First-principles data

Compound & Case & Functional & Remark & Result \\
\hline
wet-etch step in which OH⁻(aq) breaks the Ge-Ge bond of Ge(SiH$_{3}$)$_{2}$(OH)-GeH$_{3}$ (cluster model of SiGe) & microsolvated by 3 extra waters, 1 mol/L etchant, associative route & ωB97M-V/SMD//B3LYP-D4 & this method missed its lab check & ΔG(separated reactants → reactant complex) at 25 °C 11.9 kJ/mol; activation free energy ΔG‡ from the isolated reactants to TS1 at 25 °C (H transfer with formation of the Ge-O bond) 31.8 kJ/mol; G$_{rel}$ of the 1st intermediate (adduct, T = 25 °C, referenced to separated reactants) 28.8 kJ/mol; free energy of the second transition state (Ge–Ge bond breaking) with respect to the isolated reactants at 25 °C 91.9 kJ/mol; ΔG(separated reactants → Int2) at 25 °C, with the bond cleaved and a new substituent on the central atom 56.3 kJ/mol; G$_{rel}$ of the 3rd TS (H transfer, T = 25 °C, zero at separated reactants) 84.7 kJ/mol \\
aqueous cleavage of the Hf-N bond of Hf(NH2)3-NHHf(NH2)3 (a cluster model of a nitrogen-rich nitride of Hf) by H2O2 (keeping its O-O bond) & with 3 extra explicit water molecules and 1 M etchant, route where the new group first attaches to the metal & ωB97M-V/C-PCM//B3LYP-D4 & this method missed its lab check; includes the metal's uptake of water; the metal may hold too few waters; forms with a further bridge, which can be much lower, were left out & ΔG(separated reactants → reactant complex) at 25 °C -292.2 kJ/mol; ΔG$_{TS1}$ relative to the sum of the isolated reactants (Hf–O bond making, T = 25 °C) -288.2 kJ/mol; free-energy difference at 25 °C (first intermediate, with the bond intact and a non-water entering group attached to the metal, minus separated reactants) -386.3 kJ/mol; G$_{rel}$(TS2) at 25 °C (Hf–O bond making, isolated reactants = 0) -341.8 kJ/mol; free energy of intermediate 2, with the bond unbroken and a new non-aqua ligand on the metal centre, relative to the isolated reactants at 25 °C -464.5 kJ/mol; free energy of the product complex with respect to the isolated reactants at 25 °C -395.6 kJ/mol \\
Ga–N bond cleavage in GaCl$_{2}$(H$_{2}$O)-NH$_{2}$ (a cluster model of GaN) by H$_{3}$PO$_{4}$ in aqueous solution & with 3 extra explicit water molecules and 1 M etchant, route where the new group first attaches to the metal & ωB97M-V/SMD//B3LYP-D4 & this method missed its lab check; includes the metal's uptake of water; the metal may hold too few waters & ΔG(separated reactants → reactant complex) at 25 °C 22.9 kJ/mol; ΔG(INT) relative to isolated reactants (bond unbroken, new metal-bound group other than H₂O, T = 25 °C) -7.5 kJ/mol; Gibbs energy of the Ga–N cleavage transition state (TS2) at 25 °C measured from the reactants at infinite separation 51.9 kJ/mol; free energy of the product complex with respect to the isolated reactants at 25 °C -14.0 kJ/mol \\
aqueous-phase reaction of HF$_{2}$⁻ with GeH(GeH$_{3}$)$_{2}$-GeH$_{3}$ (Ge cluster model) that breaks the Ge-Ge bond & 3 additional explicit water molecules, 1 M etchant, direct pathway without adduct formation & ωB97M-V/C-PCM//B3LYP-D4 & this method missed its lab check & ΔG(separated reactants → reactant complex) at 25 °C 43.3 kJ/mol; Gibbs energy of the transition state relative to the separated reactants (Ge-F forms, Ge-Ge breaks and H transfer, 25 °C) 161.8 kJ/mol; free energy of the product complex with respect to the isolated reactants at 25 °C 48.5 kJ/mol \\
H$_{3}$O⁺-assisted Si–O bond cleavage by HF in the low-k organosilicate cluster model Si(CH$_{3}$)$_{2}$(OH)-OSi(OH)$_{3}$ in aqueous solution & 1 M pre-complexed etchant, +3 explicit H2O, direct reaction, no adduct formed & r2SCAN-D4/SMD//B3LYP-D4 & this method missed its lab check & ΔG(separated reactants → reactant complex) at 25 °C 8.0 kJ/mol; ΔG(TS) vs. isolated reactants at 25 °C (Si–F formation, Si–O scission, 3 H transfers) 72.3 kJ/mol; free energy of the product complex with respect to the isolated reactants at 25 °C 4.4 kJ/mol \\
the aqueous cleavage of the Si-C bond of Si(CH2SiH3)F2-CH2SiH3 (a cluster model of SiC or SiCO) by acid hydrolysis with H3O⁺ & 3 further explicit waters, etchant at 1 mol/L, direct path with no adduct & r2SCAN-D4/SMD//B3LYP-D4 & this method missed its lab check; probably too high, as the hydronium must stay beside the bond & ΔG(separated reactants → reactant complex) at 25 °C 35.5 kJ/mol; Gibbs free energy of the first transition state (H transfer) relative to the separated reactants at 25 °C 178.2 kJ/mol; Gibbs energy of the uncleaved intermediate referenced to infinitely separated reactants at 25 °C 180.6 kJ/mol; Gibbs energy of the second transition state relative to the separated reactants (Si-O forms, Si-C breaks and H transfer, 25 °C) 192.4 kJ/mol; free energy of the product complex with respect to the isolated reactants at 25 °C -42.5 kJ/mol \\
aqueous oxidation of the Ge-Ge bond of Ge(GeH3)(OH)2-GeH3 (a cluster model of germanium) by peracetic acid with HF & 3 extra explicit H2O, preassociated etchant at 1 mol/L, multistep oxidation & PBE0-D3(BJ)/SMD//B3LYP-D4 & this method missed its lab check & ΔG(separated reactants → reactant complex) at 25 °C 2.3 kJ/mol; G(adduct intermediate) − G(separated reactants) at 25 °C 21.8 kJ/mol; Gibbs energy of the second transition state relative to the separated reactants (2 Ge-O bonds form, Ge-Ge breaks and O-O breaks, 25 °C) 74.0 kJ/mol; free energy of the product complex with respect to the isolated reactants at 25 °C -360.5 kJ/mol \\
Si–O bond cleavage in SiF$_{3}$-OSi(OH)$_{3}$ (a cluster model of SiO$_{2}$) by HF in aqueous solution & microsolvated by 3 extra waters, 1 mol/L etchant, associative route & r2SCAN-D4/SMD//B3LYP-D4 & this method missed its lab check & ΔG(separated reactants → reactant complex) at 25 °C 13.3 kJ/mol; activation free energy ΔG‡ from the isolated reactants to TS1 at 25 °C (H transfer with formation of the Si-F bond) 19.2 kJ/mol; G$_{rel}$ of the 1st intermediate (adduct, T = 25 °C, referenced to separated reactants) -13.4 kJ/mol; ΔG$_{TS2}$ (Si-O bond forming + H transfer, T = 25 °C, relative to the free reactants) 14.8 kJ/mol; ΔG of the second intermediate vs. separated reactants (adduct, 25 °C) 10.8 kJ/mol; G$_{rel}$ of the 3rd intermediate (adduct, T = 25 °C, zero at isolated reactants) -7.5 kJ/mol \\
the aqueous cleavage of the Si-O bond of Si(OH)F2-OSiH3 (a cluster model of SiO2) by HF2⁻ & 2 further explicit waters, etchant at 1 mol/L, associative path & r2SCAN-D4/SMD//B3LYP-D4 & this method missed its lab check & ΔG(separated reactants → reactant complex) at 25 °C 5.8 kJ/mol; ΔG$_{TS1}$ relative to the sum of the isolated reactants (Si–F bond making, T = 25 °C) 14.8 kJ/mol; G$_{rel}$ of the 1st intermediate (adduct, T = 25 °C, referenced to separated reactants) -8.5 kJ/mol; Gibbs free energy of TS2 (Si–F bond formation and 3 H transfers) relative to the separated reactants at 25 °C 20.1 kJ/mol; ΔG of the second intermediate vs. separated reactants (adduct, 25 °C) -26.6 kJ/mol; Gibbs free energy of TS3 (3 H transfers) relative to the separated reactants at 25 °C 1.0 kJ/mol \\
Si–N bond cleavage in SiH$_{3}$-NHSiH$_{3}$ (a cluster model of H-rich nitride or polysilazane) by OH⁻ in aqueous solution & microsolvated by 3 extra waters, 1 mol/L etchant, associative route & DLPNO-CCSD(T)/CBS//B3LYP-D4 plus ωB97M-V/SMD solvation & this method missed its lab check & ΔG(separated reactants → reactant complex) at 25 °C 34.3 kJ/mol; ΔG$_{TS1}$ relative to the sum of the isolated reactants (Si–O bond making, T = 25 °C) 48.4 kJ/mol; G(adduct intermediate) − G(separated reactants) at 25 °C 20.1 kJ/mol; G(TS2) − G(separated reactants) for Si–N bond breaking with H transfer at 25 °C 45.0 kJ/mol; free energy of the product complex with respect to the isolated reactants at 25 °C -30.6 kJ/mol \\
the aqueous oxidation of the Ga-N bond of GaCl2(H2O)-NH2 (a cluster model of GaN) by H2O2 & 3 further explicit waters, etchant at 1 mol/L, multistep oxidation & ωB97M-V/SMD//B3LYP-D4 & this method missed its lab check; includes the metal's uptake of water; the metal may hold too few waters & ΔG(separated reactants → reactant complex) at 25 °C 18.1 kJ/mol; free energy of TS1 with respect to the isolated reactants at 25 °C (Ga–O formation with 3 H transfers) 63.5 kJ/mol; ΔG(INT) relative to isolated reactants (bond unbroken, new metal-bound group other than H₂O, T = 25 °C) 25.1 kJ/mol; free energy of the product complex with respect to the isolated reactants at 25 °C -75.0 kJ/mol \\
F⁻ attack in aqueous solution that breaks the Si–Si bond of Si(OH)$_{2}$-Si on a (100)-type edge of a ten-atom silicon cage passivated with hydrogen & microsolvated by 3 extra waters, 1 mol/L etchant, associative route & LC-ωPBE-D3(BJ)/SMD//B3LYP-D4 & this method missed its lab check & ΔG(separated reactants → reactant complex) at 25 °C 15.2 kJ/mol; ΔG$_{TS1}$ relative to the sum of the isolated reactants (Si–F bond making, T = 25 °C) 45.2 kJ/mol; G$_{rel}$ of the 1st intermediate (adduct, T = 25 °C, referenced to separated reactants) 38.7 kJ/mol; free energy of the second transition state (Si–Si bond breaking) with respect to the isolated reactants at 25 °C 53.5 kJ/mol; ΔG(separated reactants → Int2) at 25 °C, with the bond cleaved and a new substituent on the central atom 37.4 kJ/mol; G$_{rel}$ of the 3rd TS (H transfer, T = 25 °C, zero at separated reactants) 44.8 kJ/mol \\
the aqueous cleavage of the Si-O bond of SiF2-O in the ring SiF2O(SiH2O)4 (a cluster model of SiO2) by HF & 3 further explicit waters, etchant at 1 mol/L, associative path & ωB97M-V/C-PCM//B3LYP-D4 & this method missed its lab check & ΔG(separated reactants → reactant complex) at 25 °C 28.2 kJ/mol; activation free energy ΔG‡ from the isolated reactants to TS1 at 25 °C (H transfer with formation of the Si-F bond) 44.9 kJ/mol; G(adduct intermediate) − G(separated reactants) at 25 °C 33.8 kJ/mol; G(TS2) − G(separated reactants) for Si–O bond breaking with H transfer at 25 °C 47.2 kJ/mol; free energy of the product complex with respect to the isolated reactants at 25 °C 45.8 kJ/mol \\
aqueous cleavage of the B-O bond of B(OH)2-OSi(OH)3 (a cluster model of borosilicate glass) by OH⁻ with N(CH3)4⁺ & associative reaction path, 1 M etchant as a preformed complex, 3 added explicit waters & ωB97M-V/C-PCM//B3LYP-D4 & this method missed its lab check & ΔG(separated reactants → reactant complex) at 25 °C -43.4 kJ/mol; activation free energy ΔG‡ from the isolated reactants to TS1 at 25 °C (H transfer with formation of the B-O bond) 1.6 kJ/mol; G(adduct intermediate) − G(separated reactants) at 25 °C -50.6 kJ/mol; Gibbs energy of the B–O cleavage transition state (TS2) at 25 °C measured from the reactants at infinite separation -5.7 kJ/mol; free energy of the product complex with respect to the isolated reactants at 25 °C -37.2 kJ/mol \\
Si–C bond cleavage in the SiC or SiCO cluster model Si(OH)$_{3}$-CH$_{2}$SiH$_{3}$ by F⁻ in aqueous solution & microsolvated by 3 extra waters, 1 mol/L etchant, associative route & PBE0-D3(BJ)/SMD//B3LYP-D4 & this method missed its lab check & ΔG(separated reactants → reactant complex) at 25 °C 8.3 kJ/mol; G(adduct intermediate) − G(separated reactants) at 25 °C 47.3 kJ/mol; free energy of the second transition state (Si–C bond breaking and hydrogen transfer) relative to the isolated reactants at 25 °C 135.0 kJ/mol; free energy of the product complex with respect to the isolated reactants at 25 °C -49.4 kJ/mol \\
aqueous cleavage of the Hf-O bond of Hf(OH)3-OTi(OH)3 (a cluster model of doped or mixed HfO2) by acid hydrolysis with H3O⁺ & extra explicit H2O: 3, etchant: 1 mol/L, reaction type: hydrolysis & ωB97M-V/C-PCM//B3LYP-D4 & this method missed its lab check; includes the metal's uptake of water; the metal may hold too few waters; forms with a further bridge, which can be much lower, were left out & ΔG(separated reactants → reactant complex) at 25 °C -98.9 kJ/mol; transition-state Gibbs energy with respect to the separated reactants (Hf–O scission, 25 °C) 2.5 kJ/mol; free energy of the product complex with respect to the isolated reactants at 25 °C -71.5 kJ/mol \\
wet-etch step in which aqueous OH⁻ breaks the Si-H bond of SiGe (modeled as the cluster Si(GeH$_{3}$)(OH)$_{2}$-H) & microsolvated by 3 extra waters, 1 mol/L etchant, associative route & LC-ωPBE-D3(BJ)/SMD//B3LYP-D4 & this method missed its lab check & ΔG(separated reactants → reactant complex) at 25 °C -4.0 kJ/mol; ΔG$_{TS1}$ relative to the sum of the isolated reactants (Si–O bond making, T = 25 °C) 45.7 kJ/mol; G(adduct intermediate) − G(separated reactants) at 25 °C 17.2 kJ/mol; free energy of the second transition state (Si–H bond breaking and hydrogen transfer) with respect to the isolated reactants at 25 °C 44.0 kJ/mol; free energy of the product complex with respect to the isolated reactants at 25 °C -91.6 kJ/mol \\
Ge–O bond cleavage in Ge(OH)$_{3}$-OSiH$_{3}$ (a cluster model of SiGe oxide) by aqueous OH⁻ & microsolvated by 3 extra waters, 1 mol/L etchant, associative route & ωB97M-V/C-PCM//B3LYP-D4 & this method missed its lab check & ΔG(separated reactants → reactant complex) at 25 °C -14.4 kJ/mol; activation free energy ΔG‡ from the isolated reactants to TS1 at 25 °C (H transfer with formation of the Ge-O bond) 5.1 kJ/mol; G(adduct intermediate) − G(separated reactants) at 25 °C -36.8 kJ/mol; Gibbs energy of the Ge–O cleavage transition state (TS2) at 25 °C measured from the reactants at infinite separation -5.0 kJ/mol; free energy of the product complex with respect to the isolated reactants at 25 °C -24.8 kJ/mol \\
aqueous oxidation of the Si-H bond of Si-H on the dimer of a nine-atom cage cut from Si(100) and capped with H (a cluster model of silicon) by H2O2 & 3 additional explicit water molecules, 1 M etchant, stepwise oxidation & LC-ωPBE-D3(BJ)/SMD//B3LYP-D4 & this method missed its lab check & ΔG(separated reactants → reactant complex) at 25 °C 25.0 kJ/mol; free energy of TS1 with respect to the isolated reactants at 25 °C (Si–O formation with 2 H transfers) 114.6 kJ/mol; G(adduct intermediate) − G(separated reactants) at 25 °C 112.7 kJ/mol; relative Gibbs energy of TS2 at 25 °C (forming H–O, breaking Si–H and O–O, separated reactants = 0) 160.2 kJ/mol; free energy of the product complex with respect to the isolated reactants at 25 °C -385.4 kJ/mol \\
HF$_{2}$⁻-induced splitting of the Si–N bond of the water-solvated silicon nitride cluster Si(NH$_{2}$)$_{2}$(OH)-NH$_{2}$ & microsolvated by 3 extra waters, 1 mol/L etchant, associative route & ωB97M-V/C-PCM//B3LYP-D4 & this method missed its lab check & ΔG(separated reactants → reactant complex) at 25 °C 20.7 kJ/mol; ΔG$_{TS1}$ relative to the sum of the isolated reactants (Si–F bond making, T = 25 °C) 48.5 kJ/mol; G$_{rel}$ of the 1st intermediate (adduct, T = 25 °C, referenced to separated reactants) -10.8 kJ/mol; ΔG of the second intermediate vs. separated reactants (adduct, 25 °C) -16.6 kJ/mol; Gibbs energy of the Si–N cleavage transition state (TS2) at 25 °C measured from the reactants at infinite separation -13.8 kJ/mol; free energy of the product complex with respect to the isolated reactants at 25 °C -11.1 kJ/mol \\
aqueous-phase scission of the silicon–oxygen bond in Si(OH)$_{2}$F-OSiH$_{3}$ (a molecular model for SiO$_{2}$) by the H$_{2}$F$_{3}$⁻ ion & microsolvated by 3 extra waters, 1 mol/L etchant, associative route & r2SCAN-D4/SMD//B3LYP-D4 & this method missed its lab check & ΔG(separated reactants → reactant complex) at 25 °C -5.2 kJ/mol; ΔG$_{TS1}$ relative to the sum of the isolated reactants (Si–F bond making, T = 25 °C) 22.6 kJ/mol; G(adduct intermediate) − G(separated reactants) at 25 °C -2.3 kJ/mol; relative Gibbs energy of TS2 at 25 °C (Si-O cleavage and 2 H transfers, separated reactants set to zero) 23.6 kJ/mol; free energy of the product complex with respect to the isolated reactants at 25 °C -2.4 kJ/mol \\
the aqueous cleavage of the Si-N bond of Si(OH)-NH at a corner of the cage Si4(NH)6, whose other corners bear H (a cluster model of silicon nitride) by H3PO4 & 3 further explicit waters, etchant at 1 mol/L, associative path & LC-ωPBE-D3(BJ)/SMD//B3LYP-D4 & this method missed its lab check & ΔG(separated reactants → reactant complex) at 25 °C -23.6 kJ/mol; ΔG$_{TS1}$ relative to the sum of the isolated reactants (Si–O bond making, T = 25 °C) -8.5 kJ/mol; G(adduct intermediate) − G(separated reactants) at 25 °C -37.6 kJ/mol; Gibbs energy of the Si–N cleavage transition state (TS2) at 25 °C measured from the reactants at infinite separation -19.8 kJ/mol; free energy of the product complex with respect to the isolated reactants at 25 °C -130.8 kJ/mol \\
aqueous cleavage of the Si-H bond of SiH(SiH3)2-H (a cluster model of silicon) by water (helped by ethylenediamine) & microsolvated by 3 extra waters, 1 mol/L etchant, associative route & LC-ωPBE-D3(BJ)/SMD//B3LYP-D4 & this method missed its lab check & ΔG(separated reactants → reactant complex) at 25 °C 28.6 kJ/mol; ΔG$_{TS1}$ relative to the sum of the isolated reactants (Si–O bond making, T = 25 °C) 66.5 kJ/mol; G(adduct intermediate) − G(separated reactants) at 25 °C 59.5 kJ/mol; free energy of the second transition state (Si–H bond breaking and hydrogen transfer) with respect to the isolated reactants at 25 °C 82.1 kJ/mol; free energy of the product complex with respect to the isolated reactants at 25 °C -34.8 kJ/mol \\
aqueous-phase scission of the germanium–tin bond in GeF$_{3}$-SnH$_{3}$ (a molecular model for GeSn) by the OH⁻ ion & microsolvated by 3 extra waters, 1 mol/L etchant, associative route & r2SCAN-D4/SMD//B3LYP-D4 & this method missed its lab check & ΔG(separated reactants → reactant complex) at 25 °C 31.0 kJ/mol; G$_{rel}$ of the 1st intermediate (adduct, T = 25 °C, referenced to separated reactants) -54.0 kJ/mol; Gibbs energy of the second transition state relative to the separated reactants (Ge-O forms and Ge-Sn breaks, 25 °C) 34.3 kJ/mol; ΔG(separated reactants → Int2) at 25 °C, with the bond cleaved and a new substituent on the central atom 23.6 kJ/mol; G$_{rel}$ of the 3rd TS (H transfer, T = 25 °C, zero at separated reactants) 20.6 kJ/mol; relative free energy ΔG of the bond-cleaved intermediate Int3 bearing a new group on the centre at 25 °C (separated reactants taken as zero) 21.8 kJ/mol \\